transition-state theory on ωB97M-V//r²SCAN+rVV10 predicts that the ligand transfer F* + SiI4 → I* + SiFI3, which hands I to a top Hf atom (originally bonded to 6 F) on HfF4(100) (1.52 nm² cell) (remark: r2SCAN+rVV10 missed its lab check on barriers) has a log10 of the gas-surface reaction rate per open site in s⁻¹ at 1 Torr and 150 °C, gas phase as the initial state of -3.8, a log10 of the gas-surface reaction rate per open site in s⁻¹ at 1 Torr and 250 °C, gas phase as the initial state of -3.3, a log10 of the gas-surface reaction rate per open site in s⁻¹ at 1 Torr and 350 °C, gas phase as the initial state of -2.9, a log10 of the first-order rate constant in s⁻¹ for reaction of the adsorbed reactant at 150 °C of 1.3, a log10 of the first-order rate constant in s⁻¹ for reaction of the adsorbed reactant at 250 °C of 3.3 and a log10 of the first-order rate constant in s⁻¹ for reaction of the adsorbed reactant at 350 °C of 4.7.
transition-state theory on HSE06-D3(BJ)//r²SCAN+rVV10 with a ωB97M-V cluster correction gives the etch step (*N)SiF3 + HF(g) → *NH + SiF4(g) (HF breaking the last Si-N back bond; once the site has reacted with 2 HF) on F/NH-terminated β-Si$_{3}$N$_{4}$(0001) (6.0 F/nm², 6.0 NH/nm²) (1.50 nm² cell) (remark: r2SCAN+rVV10 missed its lab check on barriers) a log10 of the elementary-step rate per free surface site in s⁻¹ from the gas at p = 1 Torr and T = 25 °C of -13.7, a log10 of the elementary-step rate per free surface site in s⁻¹ from the gas at p = 1 Torr and T = 250 °C of -6.9, a log10 of the elementary-step rate per free surface site in s⁻¹ from the gas at p = 1 Torr and T = 600 °C of -3.2, a base-10 logarithm of the first-order rate constant in s⁻¹ for reaction of the adsorbed reactant at 25 °C of -8.9, a base-10 logarithm of the first-order rate constant in s⁻¹ for reaction of the adsorbed reactant at 250 °C of -0.3 and a base-10 logarithm of the first-order rate constant in s⁻¹ for reaction of the adsorbed reactant at 600 °C of 4.3.
transition-state theory on rev-vdW-DF2//r²SCAN+rVV10 gives the reaction Si-H* + WF6 → Si-WF5* + HF (ligand exchange on a hydrogen-ended surface) on 4H-SiC(0001) fully terminated by H on the top-layer Si atoms, one per atom (0.98 nm² cell) (remark: not checked against measurements; a lower path may exist; on the hexagonally stacked one of this polytype's two terraces) a common logarithm of the reaction rate in s⁻¹ per open site under 1 Torr of reactant gas at 100 °C of -36.6, a common logarithm of the reaction rate in s⁻¹ per open site under 1 Torr of reactant gas at 200 °C of -28.5, a common logarithm of the reaction rate in s⁻¹ per open site under 1 Torr of reactant gas at 300 °C of -23.2, a common logarithm of the reaction rate in s⁻¹ per open site under 1 Torr of reactant gas at 400 °C of -19.4, a log10 of the first-order rate constant in s⁻¹ for barrier crossing from the adsorbed state at 100 °C of -27.9 and a log10 of the first-order rate constant in s⁻¹ for barrier crossing from the adsorbed state at 200 °C of -19.4.
transition-state theory on rev-vdW-DF2//r²SCAN+rVV10 predicts that the reaction O-SiH2(SiH3)* + O3 → O-SiH(SiH3)(OOOH)* (oxidant's insertion; following O-H* + Si3H8 → O-SiH2(SiH3)* + SiH4; the grafted Si is bonded to one O of the surface) on silanol-terminated SiO$_{2}$(101) in the α-cristobalite structure, α$_{OH}$ = 4.9 OH/nm² (single silanols only) (1.63 nm² cell) (remark: not checked against measurements; one determinant describes ozone poorly) has a common logarithm of the barrier-crossing frequency per free site, in s⁻¹, from the gas at 1 Torr and 100 °C of 4.2, a common logarithm of the barrier-crossing frequency per free site, in s⁻¹, from the gas at 1 Torr and 200 °C of 3.7, a common logarithm of the barrier-crossing frequency per free site, in s⁻¹, from the gas at 1 Torr and 300 °C of 3.4, a common logarithm of the barrier-crossing frequency per free site, in s⁻¹, from the gas at 1 Torr and 400 °C of 3.3, a log₁₀ of the first-order rate constant for reaction from the adsorbed state, in s⁻¹, at 100 °C of 11.0 and a log₁₀ of the first-order rate constant for reaction from the adsorbed state, in s⁻¹, at 200 °C of 11.2.